Zr6FeAs2 [#189] by r2SCAN -> length of lattice vector a 7.522 Å, unit cell dimension c 3.555 Å
Zr2Ti3NbN6 [#25] by r2SCAN -> length of lattice vector a 3.105 Å, b 4.397 Å, unit cell dimension c 9.326 Å
Cu3AsS4 [#121], Pd(Cu) defect (site 1 of 2), 1/15 substitution by r2SCAN -> length of lattice vector a 5.300 Å, unit cell dimension c 10.39 Å, average distance from the dopant site to its 4 nearest neighbors 2.368 Å, ΔV/V (per-atom volumes) 0.690 %
Zr6RuBi2 [#157], Ti(Zr) defect (13-fold site), 1/18 substitution by r2SCAN -> length of lattice vector a 7.967 Å, unit cell dimension c 3.665 Å, average distance from the dopant site to its 13 nearest neighbors 3.262 Å, ΔV/V (per-atom volumes) -0.794 %
Cd2ZnSSe2 [#156] by HSE06 -> length of lattice vector a 4.172 Å, unit cell dimension c 10.27 Å, theoretical density 5.149 g cm⁻³, mean nearest-neighbour (NN) spacing 2.500 Å, closest atom–atom distance 2.342 Å
Y4Al4O11 [#6], Ca(Y) defect (site 1 of 4), 1/8 substitution by r2SCAN -> length of lattice vector a 5.179 Å, b 7.385 Å, unit cell dimension c 5.290 Å, average distance from the dopant site to its 8 nearest neighbors 2.486 Å, ΔV/V (per-atom volumes) -0.021 %
HgZn3S4 [Pm], Cl substituting for S (site 5 of 8), 1 in 16 by r2SCAN -> length of lattice vector a 6.775 Å, b 3.888 Å, unit cell dimension c 12.96 Å, average distance from the dopant site to its 4 nearest neighbors 2.587 Å, ΔV/V (per-atom volumes) 1.372 %
In2Al4PAs5 [Cm], S substituting for As (site 3 of 5), 1 in 15 by r2SCAN -> length of lattice vector a 13.57 Å, b 4.062 Å, unit cell dimension c 11.54 Å, average distance from the dopant site to its 4 nearest neighbors 2.544 Å, ΔV/V (per-atom volumes) -0.588 %
CsRb4I5 [#71], Se(I) defect (site 1 of 3), 1/15 substitution by HSE06 -> length of lattice vector a 9.187 Å, b 26.53 Å, unit cell dimension c 5.302 Å, average distance from the dopant site to its 6 nearest neighbors 3.669 Å, ΔV/V (per-atom volumes) -1.127 %
In3AlAs4 [I-42m] by r2SCAN -> length of lattice vector a 5.997 Å, unit cell dimension c 11.98 Å
LaAu4Ga3 [#123] by r2SCAN -> length of lattice vector a 4.490 Å, unit cell dimension c 7.976 Å
Bi2Sb2Se3Te3 [#12] by r²SCAN+D3(BJ) -> length of lattice vector a 7.297 Å, b 4.213 Å, unit cell dimension c 20.22 Å